First-principles data

Crystal, Symmetry, Functional, Remark, Formation energy from the elements [eV atom⁻¹]
CuZnAlSe3, "Cm, monoclinic", r2SCAN meta-GGA, -, -0.74
Ni5Cu2Al7, "Cmmm, orthorhombic", r2SCAN meta-GGA, doubtful: it includes the strain energy of another functional's geometry, -0.57
VW2Se6, "P-31m, trigonal", BEEF-vdW, -, -0.39
InBP2, "P-4m2, tetragonal", r2SCAN+D3(BJ), -, -0.03
Ca2GeAs2, "Cmc21, orthorhombic", DFT (PBEsol), -, -0.82
FeRuPt4Ni4, "P4mm, tetragonal", HSE06 hybrid DFT, -, -0.23
Co3CuInBi, "P3m1, trigonal", vdW-DF-cx, -, 0.39
SrCuTe2, "Cmcm, orthorhombic", N12, doubtful: it includes the strain energy of another functional's geometry, -0.66
Y6IrSe12, "R-3, rhombohedral", r2SCAN meta-GGA, -, -1.62
Ta2VRu3, P63/mmc, optB88-vdW, doubtful: it includes the strain energy of another functional's geometry, -0.22
ZrHfSnS6, "P3m1, trigonal", DFT-LDA, -, -1.31
VMoSe4, "Cm, monoclinic", r2SCAN+D3(BJ), -, -0.75
Pb2Cd2BeSe5, "Cm, monoclinic", MACE-MPA-0 (machine-learned potential), -, -0.53
Sr2LiAuO4, P4/mmm, r2SCAN meta-GGA, -, -2.12
Ga3B2P2Sb3, "I-4m2, tetragonal", r2SCAN meta-GGA, -, 0.08
B4N2AsSb, "P-4m2, tetragonal", r2SCAN meta-GGA, -, 0.39
Ti8NiZn3, "P4/mmm, tetragonal", HSE06 hybrid DFT, doubtful: it includes the strain energy of another functional's geometry, -0.19
IrNi3Cu6Al2, "P3m1, trigonal", HSE06 hybrid DFT, doubtful: it includes the strain energy of another functional's geometry, -0.09
SrAg2SeTe, "P3m1, trigonal", DFT-LDA, -, -0.77
Fe4C2AsSe, "P-6m2, hexagonal", GAM, doubtful: it relaxed to a cell whose proportions differ from the given one's by over 8%, 0.68
CoCu3Al4, P4/mmm, r2SCAN meta-GGA, -, -0.31
Cd3Zn3TeS3Se2, Cm, DFT (PBEsol), -, -0.61
BaSb4O6, "P4/mmm, tetragonal", r2SCAN meta-GGA, -, -1.39
PbGe4S3Te2, "I4mm, tetragonal", DFT-LDA, doubtful: it includes the strain energy of another functional's geometry, -0.21